Calculated properties

a-In–Ga–Zn–O with cation ratio In:Ga:Zn = 1:3:6, Zn atom (bonded to 5 O; 3.78 Å from the defect) at an O vacancy holding two H (charge +2; as one H on metal and a hydroxyl; the missing O was bonded to 1 In, 1 Ga and 2 Zn; nearest metals Ga at 1.9 Å, Zn at 2.0 Å, Zn at 2.2 Å, In at 3.1 Å and Ga at 3.5 Å) / r2SCAN meta-GGA (remark: not checked against measurements; a learned potential made the glass; without the cell's charged background, about 0.2 eV higher per unit of positive charge; with the core hole its sign may differ) / initial-state Zn 1s binding-energy shift (relative to its element's mean in the defect-free film) -0.12 eV / initial-state Zn 1s binding-energy shift (relative to the same atom without the defect) -0.04 eV
beta-Si₃N₄ (space group P6₃/m, hexagonal), Ta in an interstitial position / DD-RSH-CAM (remark: a lower state may be missing; a charge may not be stable; the carriers may be the host's own; this method missed its lab check) / highest stable charge 4 e